The etch reaction CaO(s) + 2 Htfac(g) → Ca(tfac)2(g) + H2O(g) (tfac = trifluoroacetylacetonate) of CaO bulk (Fm-3m) was studied in rev-vdW-DF2//r²SCAN+rVV10 (remark: only r2SCAN+rVV10 has a lab check's verdict), where its overall reaction energy per removed atom equals 0.04 eV.